Simulation summary

Calculations on the (11-20) surface of AgBiPI [R3m] (6.1 Å film) with DFT-PBEsol yield a surface energy σ of 0.32 J m-2.

With SevenNet-l3i5+D3(BJ) (machine-learned potential), we obtain for the neutral titanium vacancy (site 1 of 2) in rhombohedral ordered Ba₀.₅Sr₀.₅TiO₃ [R3m, no. 160] (30-atom cell, from the pure elements) an energy of formation of 14.23 eV.